## LaPt2B(10-10) surface (P6222, no. 180), top layer Pt, then La2B2
r2SCAN results
E_vac − E_F: 3.04 eV

## Sc2Ge0.7Si1.3O7 (C2/m, no. 12), randomly mixed alloy
r2SCAN results
E_mix: 3.8 meV atom⁻¹
solid-solution interaction parameter W: 0.093 eV per shared site
volumetric mass density: 3.69 g/cc
volume in excess of the Vegard's law prediction: -0.1 %

## CaNiP2O7 (P-1), (101) surface, ending in O over Ni
r²SCAN+U results
γ_surf: 0.49 J m-2

## Ba6SrZr(BO3)6 (R-3, no. 148), Be substitutional on B (BeB)
r²SCAN with HSE06 band edges results
emission FWHM at 300 K for electron capture in charge state 0: 0.73 eV

## Nb7P4(31-3) surface (C2/m, no. 12), top layer NbP, then P
r2SCAN results
tensile surface stress τ averaged over in-plane directions: 1.6 N/m

## SrIr2P2(0001) surface (P3221, no. 154), top layer P, then SrIr, from the bulk band edges
r2SCAN results
ionization potential: 3.67 eV

## SrLu2O4(100) surface (Pnma, no. 62), top layer a half-occupied layer of Sr, then O
r2SCAN results
γ_surf: 1.25 J m-2

## CdSnAsP (I-42d, no. 122), randomly mixed alloy
r²SCAN+rVV10 results
E_mix: 3.2 meV atom⁻¹
solid-solution interaction parameter W: 0.025 eV per shared site
volumetric mass density: 5.27 g/cc
volume in excess of the Vegard's law prediction: -0.1 %

## Ba2Au (C2/m)
r²SCAN+rVV10 results
layer thickness z_max − z_min from atomic coordinates: 3.80 Å
repeat distance per layer in the bulk: 7.53 Å
shortest interlayer contact: 4.46 Å

## LaAgAs2(010) surface (Pbcm, no. 57), top layer a half-occupied layer of La, then La and 2 As and, on the other side, top layer a half-occupied layer of La, then 4 As
r2SCAN results
surface energy averaged over both terminations: 1.18 J m-2
mean direction-averaged surface stress (tensile positive): -0.8 N/m

## A15 Nb3Ga (Pm-3n), neutral Ga vacancy, Ga-rich
r2SCAN results
remark: ends as Nb on Ga's site beside a vacancy of Nb
E_form: 2.49 eV

## SrLaPd4(100) surface (F-43m, no. 216), top layer a half-occupied layer of La, then 2 Pd
r2SCAN results
E_vac − E_F: 2.87 eV